DFT results

Se-As-Ge glass (40 at.% As and 10 at.% Ge, balance Se) by r2SCAN with HSE06's shift (remark: a learned potential made the glass; this method failed a lab check: Tauc gap, between like materials) → calculated Tauc gap 1.40 eV
hafnium yttrium oxynitride glass (Y/(Hf+Y) = 0.5, N/(N+O) = 0.05) by r2SCAN with HSE06's shift (remark: a learned potential made the glass) → calculated Tauc gap 4.84 eV, refractive index at 633 nm 2.058